First-principles data

LiSr4AgAs2Se2 (Pmmn) | DFT-HSE06 | theoretical lowest direct bandgap 1.52 eV | theoretical energy gap including spin-orbit interaction 1.44 eV | theoretical density 4.75 g/cc | decomposition energy ΔEd (compound minus competing phases) 4 meV atom⁻¹
Sn₇GaZn₈Cu₁₅PbS₃₂ (P1) | r2SCANh | theoretical density 4.66 g/cc | decomposition energy ΔEd (compound minus competing phases) 27 meV atom⁻¹